## PbSiN<sub>2</sub> [P3m1]
PBE+rVV10L results
remark: doubtful
electron band mass: 0.59 mₑ

## SnTe, sheet
r²SCAN results
electron affinity: 3.3 eV

## GdRh3B [Pm-3m], -3.6% uniaxial strain along [001]
MACE-MPA-0 (machine-learned potential) results
elastic strain energy: 14.80 meV atom⁻¹
longitudinal stress in uniaxial tension (+) or compression (−): -8.928 GPa

## MnHfO<sub>3</sub> [R-3]
HSE results
computed minimum direct band gap: 5.030 eV
maximum local spin moment: 4.585 μB

## CuAu-ordered InGaP2 [P-4m2]
GGA-PBE results
lowest zone-center optical phonon frequency (negative if imaginary): 80.70 cm-1

## SnPtSSe<sub>3</sub> [P3m1]
PBE+D3(BJ) results
cell parameter a: 3.770 Å
unit-cell parameter c: 10.67 Å
density: 7.365 g cm⁻³
⟨d<sub>NN</sub>⟩: 2.587 Å

## Ni<sub>2</sub>Cu [I4/mmm], (001) plane strained biaxially by +1%
MEAM (force field) results
elastic strain energy: 1.329 meV atom⁻¹
average in-plane stress (tensile positive): 1.868 GPa

## Ag<sub>2</sub>InGaTe<sub>4</sub> [Ama2]
DFT-LDA results
density: 6.151 g cm⁻³
⟨d<sub>NN</sub>⟩: 2.660 Å
cell parameter a: 8.889 Å
unit-cell edge length b: 8.837 Å
unit-cell parameter c: 12.52 Å

## Cs<sub>2</sub>PbSnI<sub>6</sub> [P4/m]
mBJ results
hole conductivity effective mass (directional harmonic mean): 0.159 mₑ

## K₂NaAsCl₆ [Fm3̄m], at 1 GPa
r2SCAN+D3(BJ) results
hole conductivity effective mass (directional harmonic mean): 2.145 mₑ

## LiHg<sub>2</sub>Al<sub>2</sub> [P4/nmm]
GGA-PBE results
electronic DOS in a window of about ±0.2 eV centered on the Fermi energy: 0.414 states/eV per atom

## La<sub>3</sub>PrO<sub>4</sub>Cl<sub>4</sub> [I4mm]
MACE-MPA-0 (machine-learned potential) results
V/N: 19 A^3/atom